According to r2SCAN meta-GGA, one impact of a neutral 25 eV Ar atom on hydroxylated monoclinic HfO2(-111), with 2.3 terminal OH and 2.3 bridging OH per nm², after 4.6 exchanges per nm² of OH for Cl (incident along the normal, on a line that passes 0.71 Å from Cl 1.5 Å above the top and 0.86 Å from Hf 0.8 Å below the top, slab at 0 K) (remark: not checked against measurements; an atom too slow to escape was removed all the same; one trajectory, not a mean) has a net energy change of the relaxed slab plus any departed species at rest, relative to the pristine slab and the free projectile of 5.21 eV.
At the RPBE on r²SCAN geometries level, one impact of a neutral 50 eV Ne atom on p(2×2)-reconstructed clean Si(100) with buckled dimers (incident along the normal, aimed at a point 0.1 Å from the highest Si atom, on a line that passes 0.10 Å from Si at the top and 1.82 Å from Si 1.4 Å below the top, slab at 0 K) (remark: not checked against measurements; the pseudopotentials make the closest collision's repulsion too low; the slab is thin for this impact; not converged with the k-mesh; one trajectory, not a mean) shows a net energy change of the relaxed slab plus any departed species at rest, relative to the pristine slab and the free projectile of 8.67 eV.
According to r2SCAN meta-GGA, one impact of a neutral 15 eV He atom on bare W(100) (incident along the normal, on a line that passes 1.18 Å from W at the top and 1.37 Å from W 1.5 Å below the top, slab at 0 K) (remark: not checked against measurements; a longer run might end differently; one trajectory, not a mean; too near zero to tell its sign) has a net energy change after the He impact: relaxed slab with the He plus whatever left it at rest, minus pristine slab plus free He of 0.28 eV.
According to PBEsol on r²SCAN geometries, one impact of a neutral 5 eV O atom on restructured model of amorphous Si$_{3}$N$_{4}$ containing NH$_{2}$ and NH (incident along the normal, aimed at a point 0.1 Å from the highest Si atom, on a line that passes 0.60 Å from H 0.7 Å above the top and 0.66 Å from N at the top, slab at 0 K) (remark: not checked against measurements; a longer run might end differently; one trajectory, not a mean; a learned potential made the glass) has a net energy change after the O impact: relaxed slab with the O plus whatever left it at rest, minus pristine slab plus free O of -2.35 eV.
According to PBEsol on r²SCAN geometries, one impact of a neutral 50 eV Ar atom on GaN(0001) at an Cl coverage of 3/4 relative to the outermost Ga atoms (incident along the normal, aimed at a point 0.1 Å from the highest atom, which is Cl, on a line that passes 0.13 Å from Cl 2.1 Å above the top and 0.40 Å from Ga at the top, slab at 0 K) (remark: not checked against measurements; one trajectory, not a mean) has a net energy change of the relaxed slab plus any departed species at rest, relative to the pristine slab and the free projectile of 3.81 eV.
According to RPBE on r²SCAN geometries, one impact of a neutral 25 eV Kr atom on Si$_{0.5}$Ge$_{0.5}$(100)-(2×1):Cl surface with one Cl bonded to each dimer atom (incident along the normal, aimed at a point 0.1 Å from the highest Si atom, on a line that passes 0.64 Å from Cl 1.9 Å above the top and 0.10 Å from Si at the top, slab at 0 K) (remark: not checked against measurements; one trajectory, not a mean) has a net energy change of the relaxed slab plus any departed species at rest, relative to the pristine slab and the free projectile of 5.01 eV.